H/Si(100)-(2×1) (1 H per dimer atom) + HF (0.8 nm⁻²), recoil ejection of SiHF from the surface, center-of-mass impulse on SiHF along the outward normal, with its Si atom 1.34 Å below the highest atom and 2 Si-Si bonds to the substrate, cell area 1.18 nm², T = 0 K
functional: r²SCAN
remark: this method missed its lab check on differences between elements' cohesive energies
frozen-fragment dissociation energy for loss of neutral SiHF: 4.46 eV